Calculated properties

formula	system	method	remark	log10 of the per-bond transition state theory rate in s⁻¹ at 80 °C in pure H2O	log10 of the per-bond transition state theory rate in s⁻¹ at 160 °C in pure H2O
Ti-O bond scission of Ti(OSiH₃)₂(OH)-OSiH₃ by water in aqueous solution, as a cluster model of Ti silicate	3 extra explicit H2O, pure water, hydrolysis reaction	PBE0-D3(BJ)/SMD//B3LYP-D4	this method missed its lab check; the change with temperature is unreliable; the metal has fewer neighbors than in many solids, so may react far more easily than its film; the metal may hold too few waters; ωB97M-V's barriers on metals are below measured ones; forms with a further bridge, which can be much lower, were left out	3.6	3.5